First-principles data

CeSnBr6 (C2/m)
functional: r2SCAN+rVV10
calculated least direct gap with spin-orbit coupling: 0.51 eV

PbCeI6 (C2/c, #15)
functional: r2SCAN+rVV10
calculated least direct gap with spin-orbit coupling: 0.69 eV

Cs2RbHg2F7 (I4/mmm, #139)
functional: r²SCAN
calculated least direct gap with spin-orbit coupling: 3.32 eV

lithium hexafluoroplatinate(IV) (P4_2/mnm, #136)
functional: r²SCAN
calculated least direct gap with spin-orbit coupling: 2.96 eV

CsAu2PSe4 (I222, #23)
functional: r2SCAN+rVV10
calculated least direct gap with spin-orbit coupling: 1.39 eV

K2HgSe2 (C2/m, #12)
functional: r2SCAN+rVV10
calculated least direct gap with spin-orbit coupling: 2.04 eV

RbTl2TaI8 (P2/m)
functional: r2SCAN+rVV10
calculated least direct gap with spin-orbit coupling: 0.56 eV

BiCrO4Cl (C2/m, #12)
functional: r²SCAN
calculated least direct gap with spin-orbit coupling: 2.39 eV

K5SrTaP4 (Cc)
functional: r2SCAN+rVV10
calculated least direct gap with spin-orbit coupling: 1.59 eV

Tl2GaPaCl8 (P2/m, #10)
functional: r2SCAN+rVV10
calculated least direct gap with spin-orbit coupling: 0.90 eV

Na6Sn2S7 (C2/c)
functional: r²SCAN
calculated least direct gap with spin-orbit coupling: 2.65 eV

LaIrF6 (P-31c, #163)
functional: r²SCAN
calculated least direct gap with spin-orbit coupling: 2.68 eV